[HSE06+D3(BJ)] Ni2SnTe2, free-standing 2D crystal, two monolayers stacked with a 180° twist, tellurium above tellurium: work function Φ = 5.15 eV
[r2SCAN+D3(BJ)] Ni3GeTe2, sheet, two layers, turned 180°, Te over Ge: work function Φ = 4.36 eV
[r2SCAN+D3(BJ)] SnAsSe3, free-standing 2D crystal, parallel bilayer, Se-on-Se stacking: work function Φ = 5.16 eV
[r2SCAN] TaS2, free-standing 2D crystal: work function Φ = 6.07 eV
[HSE06+D3(BJ)] TaNbCSe2, sheet (remark: doubtful): work function Φ = 5.14 eV
[rVV10] Ni3GaTe2, free-standing 2D crystal, two monolayers stacked with a 180° twist, tellurium above tellurium: work function Φ = 4.44 eV
[rev-vdW-DF2] FeCl2, sheet, two layers, turned 180°, Cl over Cl: work function Φ = 5.69 eV
[vdW-DF2] NiTe, free-standing 2D crystal, bilayer, parallel stacking, Te over Ni (remark: doubtful): work function Φ = 5.00 eV
[BEEF-vdW] ZnSnO3, free-standing 2D crystal (remark: doubtful): work function Φ = 5.70 eV
[LDA] In2O, free-standing 2D crystal, bilayer, parallel stacking, In over O: work function Φ = 4.36 eV
[HSE06+D3(BJ)] TaSe2, free-standing 2D crystal, parallel bilayer, Se-on-Se stacking: work function Φ = 4.75 eV
[rVV10] MnSeTe, free-standing 2D crystal (remark: doubtful): work function Φ = 4.60 eV
[r2SCAN] Ni2AsSe2, free-standing 2D crystal, bilayer, one layer rotated by 180°, Se directly above As: work function Φ = 5.36 eV
[HSE06+D3(BJ)] Ti2PSe2, free-standing 2D crystal: work function Φ = 5.34 eV
[mBEEF] InSb2Se, sheet, two layers, parallel, Sb over Se (remark: doubtful): work function Φ = 5.55 eV
[LDA] PbSnSe2, free-standing 2D crystal, bilayer, parallel stacking, Pb over Sn (remark: doubtful): work function Φ = 5.48 eV
[HSE06] CoSe, free-standing 2D crystal: work function Φ = 4.56 eV
[LDA] Co2AsTe2, free-standing 2D crystal, parallel bilayer, Te-on-Te stacking: work function Φ = 4.82 eV
[rev-vdW-DF2] PbZnSe2, free-standing 2D crystal, bilayer, parallel stacking, Se above a hollow site (remark: doubtful): work function Φ = 2.95 eV
[rVV10] SnZnS2, sheet, two layers, parallel, S over a hollow (remark: doubtful): work function Φ = 3.42 eV
[LDA] ordered GeSe0.5Te0.5, free-standing 2D crystal, bilayer, parallel stacking, Se over Ge (remark: doubtful): work function Φ = 3.82 eV